First-principles data

1. Mg3Ru2 in P4132: DFT (PBEsol) E_form -0.09 eV atom⁻¹
2. GaAlNP in #160: DFT (PBE) E_form -0.38 eV atom⁻¹
3. Ag3Cd3Sn2 in #25: PBE+D3 (remark: doubtful: it includes the strain energy of another functional's geometry) E_form 0.00 eV atom⁻¹
4. InGaB2N4 in Pm: DFT (r2SCAN) (remark: doubtful: it includes the strain energy of another functional's geometry) E_form -0.33 eV atom⁻¹
5. ZnBi2O6 in #31: MACE-MPA-0 (machine-learned potential) E_form -1.00 eV atom⁻¹
6. zinc blende CuCl: DFT (r2SCAN) (remark: doubtful: it includes the strain energy of another functional's geometry) E_form -0.54 eV atom⁻¹; vs lab value: formation enthalpy -32.6 kcal/mol (298 K)
7. Cd6Te5S in #157: DFT (PBEsol) E_form -0.41 eV atom⁻¹
8. ordered W0.5Mo0.5S2 in #8: PBE+D3(BJ) E_form -0.98 eV atom⁻¹